When Na3Pd3RhO8 (space group #12) is calculated with r2SCAN, the energy of formation is -0.99 eV/atom.
We ran r2SCAN on PtCuZn2 (space group #123) and found that its energy of formation is -0.39 eV/atom.
When Pu2HBr3 (space group #12) is calculated with r2SCAN+rVV10, the energy of formation is -1.48 eV/atom.
We ran r2SCAN on TlPHS3 (space group #12) and found that its energy of formation is -0.35 eV/atom.
We ran r2SCAN+rVV10 on tetragonal perovskite CsPbIBr2 (space group #127) and found that its energy of formation is -1.37 eV/atom.
When C16H12FIO3S (space group #2) is calculated with r2SCAN+rVV10, the energy of formation is -0.19 eV/atom.
We ran r2SCAN on Y2HfZrP4 (space group #10) and found that its energy of formation is -1.67 eV/atom.
We ran r2SCAN on Na2Al2Se3 (space group C2/m) and found that its energy of formation is -1.12 eV/atom.